| compound | symmetry | theory | result |
|---|---|---|---|
| Lu2YPt2 | P42/mnm, no. 136 | r²SCAN | computed band gap 0.0 eV |
| Cs2Mn3S4 | Ibam, no. 72 | GGA-PBE | net spin moment 0.0 μB/atom |